First-principles data

compound & space group & system & functional & remark & result \\
\hline
β-Si3N4(0001) with 6.0 NH2 and 6.0 NH per nm² & - & band of the antisymmetric Si-N stretch of NH bonded to two Si (mixed with the bend of NH bonded to two Si; 9 modes per cell), 1.5 nm² cell & r2SCAN+rVV10 & not checked against measurements & integrated IR absorption intensity per cell, polarised along the surface normal 35 km/mol \\
HfZrO4 & Pc & C on O's site, on the O site with 2 Hf + 2 Zr neighbours at a mean 2.19 Å, net spin 1 μB at charge +3 and 0 μB at charge +2 & HISS + one-dimensional multiphonon theory with HSE06 coupling & it has rearranged away from the named sites; other routes probably dominate; such values missed their lab check badly, and real capture can be far faster & σ$_n$ (direct multiphonon, 300 K, q = +3) 2.3e-20 cm² \\